[HSE06] WMoSn [I4/mmm], at 3 GPa (remark: without LO-TO splitting): highest zone-center phonon frequency = 269 cm-1
[rVV10] Hf2GeS4Se2 [Cm] (remark: without LO-TO splitting): highest zone-center phonon frequency = 340 cm-1